Task: estimate the RPBE result for grain-boundary diffusion of O along the Σ11 (113)[1-10] symmetric tilt boundary of fcc Cu (remark: the same calculation in r2SCAN missed its lab check).
Answer: excess energy of O on a substitutional site over the most favorable O configuration there 0.40 eV and relative energy of interstitial O, referenced to the most stable O state there 0.00 eV

Q: What does r²SCAN give for O diffusion along the coincidence interface of Rh(111) with Ta-terminated WC-type TaN(0001) (16:13 heterointerface supercell, azimuthal angle 13.9°, misfit strain of 1.5% and 1.5% accommodated in TaN) (remark: this method missed its lab check; an idealized interface)?
A: The excess energy of O on a substitutional site over the most favorable O configuration there is 1.37 eV and the relative energy of interstitial O, referenced to the most stable O state there is 0.00 eV.

Q: What does GGA-PBEsol give for oxygen impurity diffusion along the Σ7 [-111](321) STGB of FCC rhodium (remark: the same calculation in r2SCAN missed its lab check)?
A: The excess energy of O on a substitutional site over the most favorable O configuration there is 0.21 eV and the relative energy of interstitial O, referenced to the most stable O state there is 0.00 eV.

Q: What does GGA-PBEsol give for O diffusion along the Σ3 (110) twist grain boundary in bcc Mo (remark: the same calculation in r2SCAN missed its lab check)?
A: The excess energy of O on a substitutional site over the most favorable O configuration there is 1.23 eV and the relative energy of interstitial O, referenced to the most stable O state there is 0.00 eV.

Q: What does GGA-PBEsol give for transgranular (lattice) diffusion of O in fcc Al (remark: the same calculation in r2SCAN missed its lab check)?
A: The excess energy of O on a substitutional site over the most favorable O configuration there is 0.69 eV and the relative energy of interstitial O, referenced to the most stable O state there is 0.00 eV.

Task: estimate the RPBE result for diffusive transport of oxygen along the Cu(111)/TiN(111) coincidence interface (TiN terminated by Ti) (4:3 heterointerface supercell, azimuthal angle 30°, misfit strain of -2.4% and -2.4% accommodated in TiN) (remark: the same calculation in r2SCAN missed its lab check; an idealized interface).
Answer: excess energy of O on a substitutional site over the most favorable O configuration there 0.41 eV and relative energy of interstitial O, referenced to the most stable O state there 0.00 eV

Task: estimate the GGA-PBEsol result for O diffusion along the Σ13 (31-40)[0001] symmetric tilt grain boundary in hcp Ru (remark: the same calculation in r2SCAN missed its lab check).
Answer: excess energy of O on a substitutional site over the most favorable O configuration there 0.70 eV and relative energy of interstitial O, referenced to the most stable O state there 0.00 eV